## Zn$_5$OSe$_4$ (I-4m2, no. 119)
r²SCAN results
lattice thermal conductivity in its best direction at 300 K by the Boltzmann equation in r2SCAN: 6.77 W/(m K)

## GaAl$_4$Sb$_5$ (Imm2, no. 44)
r²SCAN results
lattice thermal conductivity in its best direction at 300 K by the Boltzmann equation in r2SCAN: 42.77 W/(m K)

## BaInGeH (P3m1, no. 156)
r²SCAN results
lattice thermal conductivity in its best direction at 300 K by the Boltzmann equation in r2SCAN: 5.06 W/(m K)

## TlCuTiS$_3$ (Cmc2$_1$, no. 36), temperature: 300
r2SCAN+rVV10 results
lattice thermal conductivity in its best direction at 300 K by the Boltzmann equation in r2SCAN: 2.72 W/(m K)
mean lattice thermal conductivity with one isotope of each element at 300 K by the Boltzmann equation in r2SCAN: 1.37 W/(m K)
share of the heat-carrying phonons' scattering that is by four-phonon collisions at 300 K by the Boltzmann equation in r2SCAN: 18.0 %
free path beyond which half of the heat is carried at 300 K by the Boltzmann equation in r2SCAN: 3.8 nm
lattice thermal conductivity along a at 300 K by the Boltzmann equation in r2SCAN: 2.72 W/(m K)
lattice thermal conductivity along b at 300 K by the Boltzmann equation in r2SCAN: 0.47 W/(m K)

## Li$_2$BeSiO$_4$ (lithium beryllium silicate) (C222$_1$, no. 20)
r²SCAN results
lattice thermal conductivity in its best direction at 300 K by the Boltzmann equation in r2SCAN: 19.15 W/(m K)

## AuScS$_2$ (R-3m, no. 166)
r²SCAN results
lattice thermal conductivity in its best direction at 300 K by the Boltzmann equation in r2SCAN: 9.56 W/(m K)
share of the lattice thermal conductivity in r2SCAN at 300 K that is left in grains of 50 nm: 55.1 %

## AlSiCN (P3m1, no. 156)
r2SCAN+rVV10 results
lattice thermal conductivity in its best direction at 300 K by the Boltzmann equation in r2SCAN: 345.18 W/(m K)

## Ga2AlN3 (Imm2)
r²SCAN results
lattice thermal conductivity in its best direction at 300 K by the Boltzmann equation in r2SCAN: 149.66 W/(m K)

## PrAsO4 (I41/a)
r²SCAN results
lattice thermal conductivity in its best direction at 300 K by the Boltzmann equation in r2SCAN: 9.10 W/(m K)

## magnesium metagermanate ilmenite
r²SCAN results
lattice thermal conductivity in its best direction at 300 K by the Boltzmann equation in r2SCAN: 18.22 W/(m K)
rise in the lattice thermal conductivity in r2SCAN at 300 K with one isotope of each element: 2.71 %

## chalcopyrite copper aluminum diselenide
r²SCAN results
lattice thermal conductivity in its best direction at 300 K by the Boltzmann equation in r2SCAN: 6.04 W/(m K)
mean lattice thermal conductivity with one isotope of each element at 300 K by the Boltzmann equation in r2SCAN: 5.77 W/(m K)
share of the heat-carrying phonons' scattering that is by four-phonon collisions at 300 K by the Boltzmann equation in r2SCAN: 14.6 %
free path beyond which half of the heat is carried at 300 K by the Boltzmann equation in r2SCAN: 144.3 nm
lattice thermal conductivity along a at 300 K by the Boltzmann equation in r2SCAN: 5.56 W/(m K)
lattice thermal conductivity along b at 300 K by the Boltzmann equation in r2SCAN: 5.56 W/(m K)

## In3SbSe6 (P-1)
r2SCAN+rVV10 results
lattice thermal conductivity in its best direction at 300 K by the Boltzmann equation in r2SCAN: 1.24 W/(m K)

## wurtzite gallium phosphide
r2SCAN+rVV10 results
lattice thermal conductivity in its best direction at 300 K by the Boltzmann equation in r2SCAN: 115.27 W/(m K)

## Be4Te3Se (P-4m2)
r2SCAN+rVV10 results
lattice thermal conductivity in its best direction at 300 K by the Boltzmann equation in r2SCAN: 46.90 W/(m K)

## Ra$_8$In$_8$O$_{19}$ (Cm, no. 8)
r²SCAN results
lattice thermal conductivity in its best direction at 300 K by the Boltzmann equation in r2SCAN: 1.82 W/(m K)

## Cd$_2$Si$_2$AsP$_3$ (C2, no. 5)
r²SCAN results
lattice thermal conductivity in its best direction at 300 K by the Boltzmann equation in r2SCAN: 10.80 W/(m K)

## PdGeS (Pca2$_1$, no. 29)
r²SCAN results
lattice thermal conductivity in its best direction at 300 K by the Boltzmann equation in r2SCAN: 19.45 W/(m K)

## stannite CuZn$_2$GaSe$_4$
r²SCAN results
lattice thermal conductivity in its best direction at 300 K by the Boltzmann equation in r2SCAN: 9.94 W/(m K)
rise in the lattice thermal conductivity in r2SCAN at 300 K with one isotope of each element: 1.72 %

## barium nickelate (P63cm, no. 185), temperature: 300, grain: 20
r²SCAN results
lattice thermal conductivity in its best direction at 300 K by the Boltzmann equation in r2SCAN: 39.34 W/(m K)
mean lattice thermal conductivity with one isotope of each element at 300 K by the Boltzmann equation in r2SCAN: 15.87 W/(m K)
share of the heat-carrying phonons' scattering that is by four-phonon collisions at 300 K by the Boltzmann equation in r2SCAN: 12.0 %
free path beyond which half of the heat is carried at 300 K by the Boltzmann equation in r2SCAN: 22.5 nm
lattice thermal conductivity along a at 300 K by the Boltzmann equation in r2SCAN: 2.63 W/(m K)
lattice thermal conductivity along b at 300 K by the Boltzmann equation in r2SCAN: 2.63 W/(m K)

## SiS (silicon monosulfide) (Cmc2$_1$, no. 36)
r2SCAN+D4 results
lattice thermal conductivity in its best direction at 300 K by the Boltzmann equation in r2SCAN: 16.13 W/(m K)
rise in the lattice thermal conductivity in r2SCAN with dispersion forces at 300 K with one isotope of each element: 1.2 %

## zinc-blende cadmium telluride, temperature: 300
r²SCAN results
lattice thermal conductivity in its best direction at 300 K by the Boltzmann equation in r2SCAN: 6.04 W/(m K)
mean lattice thermal conductivity with one isotope of each element at 300 K by the Boltzmann equation in r2SCAN: 6.16 W/(m K)
share of the heat-carrying phonons' scattering that is by four-phonon collisions at 300 K by the Boltzmann equation in r2SCAN: 30.6 %
free path beyond which half of the heat is carried at 300 K by the Boltzmann equation in r2SCAN: 185.0 nm
lattice thermal conductivity along a at 300 K by the Boltzmann equation in r2SCAN: 6.04 W/(m K)
lattice thermal conductivity along b at 300 K by the Boltzmann equation in r2SCAN: 6.04 W/(m K)
experimental value: thermal conductivity 0.06 W/(cm K) (zincblende)

## BiSb$_3$Te$_3$ (R3m, no. 160), temperature: 300
r2SCAN+rVV10 results
remark: without scattering by electrons; metallic, and in good metals electrons carry most of the heat; the lattice part leaves out scattering by electrons, so may be too high
lattice thermal conductivity in its best direction at 300 K by the Boltzmann equation in r2SCAN: 2.11 W/(m K)
mean lattice thermal conductivity with one isotope of each element at 300 K by the Boltzmann equation in r2SCAN: 1.58 W/(m K)
lattice thermal conductivity along a at 300 K by the Boltzmann equation in r2SCAN: 2.11 W/(m K)
lattice thermal conductivity along b at 300 K by the Boltzmann equation in r2SCAN: 2.11 W/(m K)
lattice thermal conductivity along c at 300 K by the Boltzmann equation in r2SCAN: 0.50 W/(m K)

## CuSbS3 (R-3)
r2SCAN+rVV10 results
lattice thermal conductivity in its best direction at 300 K by the Boltzmann equation in r2SCAN: 17.60 W/(m K)

## Lu$_3$Au$_3$Sb$_4$ (I-43d, no. 220)
r²SCAN results
lattice thermal conductivity in its best direction at 300 K by the Boltzmann equation in r2SCAN: 0.96 W/(m K)